Computed values

Mg2CdZn5O8 (P3m1), neutral Zn vacancy (site 2 of 5), 64-atom cell, from the pure elements by PET-OMat-S (machine-learned potential) => defect formation enthalpy ΔHf 5.34 eV
V2AlC MAX phase (P63/mmc), neutral N interstitial, 32-atom cell by r²SCAN => maximum change in position of a host atom 0.151 Å
Sr4Ag (R-3m), Au substituting for Ag, 1 in 7 by r²SCAN => substitution energy -1.36 eV
TaCo4Ga3 (100) surface (I4/mmm, No. 139), 6.1 Å thin film by HISS => net magnetization 0.72 μB/atom
Mg7Pd2Ag (P3m1), (11-20) surface, 9.2 Å film by r²SCAN+rVV10 (remark: doubtful: it includes the strain energy of another functional's geometry) => E_surf 0.84 J/m^2
KAuO2 (Cmcm), (100) surface, 10.8 Å film by r²SCAN+D4 => ionization energy 3.95 eV
NbRuCoAl (P4mm, No. 99), neutral Co_Ru (next to 4 Al, 1 Co, 4 Nb and 5 Ru), simulation box of 48 atoms by r²SCAN (remark: not the ground state) => density of electronic states g(E) within roughly 0.4 eV on either side of the Fermi level 0.475 states/eV per atom, spin polarization near the Fermi level 38.08 %, total spin moment per cell 15.09 μB, maximum local spin moment 1.711 μB
RbGeSbBr6 (P312, No. 149), neutral F_i, 27-atom supercell, referenced to the pure elements by LDA (remark: doubtful: it includes the strain energy of another functional's geometry) => defect formation enthalpy ΔHf -0.43 eV
Zr2Ti2N3 (001) surface (C2/m, No. 12), 10.2 Å thin film by HSE12 => theoretical VBM–CBM gap 0.00 eV
MgCd3Cu6Si2 (P3m1, No. 156) by MACE-MPA-0 (machine-learned potential) => formation enthalpy -0.07 eV per atom
clinopyroxene NaFeGe2O6 by MS1 (remark: not the ground state) => net magnetization 0.50 μB/atom
Ge5S2SeTe2 (Cm), (010) surface, 4.0 Å film by r²SCAN => ionization energy 5.12 eV
Au2Cu2Al3InTe8 (C2, No. 5) by GGA-PBEsol => conduction-band effective mass 0.05 m_e
BaRu2Ge2 (Fddd), neutral Ru-on-Ge antisite, 30-atom cell, from the pure elements by GGA-PBEsol => defect formation enthalpy ΔHf 3.52 eV
Ag3Al (P4/mmm), neutral Ag vacancy (site 3 of 4), 32-atom cell, Al-rich by OFR2 (remark: doubtful: it includes the strain energy of another functional's geometry) => defect formation enthalpy ΔHf 0.70 eV
KPuCO5 (P6_3/mmc, No. 194) by HSE => theoretical largest energy gap near the Fermi level 4.428 eV, theoretical energy gap between occupied and unoccupied states 4.428 eV, maximum local spin moment 2.434 μB
Ba2PoMnO6 (110) surface (Fm-3m, No. 225), 5.8 Å thin film by r²SCAN+rVV10 (remark: not the ground state) => net magnetization 0.30 μB/atom
VS2N3Cl2 (P-1), P substituting for N (next to 1 S and 1 V), 8.33% P by r²SCAN+D3(BJ) => a 5.624 Å, lattice parameter b 7.220 Å, unit-cell parameter c 7.743 Å, average nearest-neighbor distance at the 2-coordinate dopant site 2.164 Å, lattice volume change on a per-atom basis 4.358 %
GaAl4As4Sb (I-4m2) by GGA-PBEsol => lowest optical-branch frequency at the BZ center (negative for an imaginary mode) 55.74 1/cm
SrTiSb2 (R-3m), (11-20) surface, 4.1 Å film by HSEsol (remark: doubtful: this k-mesh is coarse for a metal) => ionization energy 4.47 eV
In3PAs2 (P63mc), neutral F interstitial, 36-atom cell, from the pure elements by optB88-vdW (remark: doubtful: it includes the strain energy of another functional's geometry) => defect formation enthalpy ΔHf -2.44 eV
Sr5Se4Te (I4/m), (001) surface, 9.4 Å film by HSE => E_surf 0.34 J/m^2
TiFeCoSn (F-43m), (110) surface, 4.2 Å film by r²SCAN (remark: doubtful) => work function 4.34 eV
Sc2Te3 (P21/m), (010) surface, 4.1 Å film by GGA-PBEsol => theoretical direct band gap 1.339 eV
chalcopyrite zinc silicon arsenide, Ga_Si, doped with 25% gallium by r²SCAN => theoretical largest energy gap near the Fermi level 1.351 eV, theoretical energy gap between occupied and unoccupied states 0.000 eV [experimental value: undoped ZnSiAs2 (I-42d): band gap 1.75 eV]
HfZr2Ti5N8 (R3m, No. 160), O_N (site 6 of 8), doped with 12.5% oxygen by r²SCAN => density of electronic states g(E) within roughly 0.4 eV on either side of the Fermi level 0.401 states/eV per atom
disilicon carbide (Si2C) (I-4m2, No. 119), Bi_Si (next to 4 C), on 1 of 20 sublattice sites by HSE => substitution energy 4.48 eV
Sn3PtS4Se4 (Pm, No. 6), neutral Va_S (site 1 of 4), simulation box of 24 atoms by r²SCAN+D3(BJ) => average outward displacement of the defect's nearest neighbors -0.048 Å, maximum change in position of a host atom 1.146 Å
Cu2In2Sb (C2/m), (100) surface, 17.2 Å film by LDA => density of electronic states g(E) within roughly 0.2 eV on either side of the Fermi level 0.383 states/eV per atom
ScRuPtSn (I-4m2), (100) surface, 6.4 Å film by HISS => density of electronic states g(E) within roughly 0.2 eV on either side of the Fermi level 0.400 states/eV per atom
Cs2TlAs (010) surface (Amm2, No. 38), 5.6 Å thin film by HLE16 => conduction band minimum below the vacuum level 1.10 eV
ZrVAg (P4/nmm, No. 129) by GGA-PBEsol => formation enthalpy -0.02 eV per atom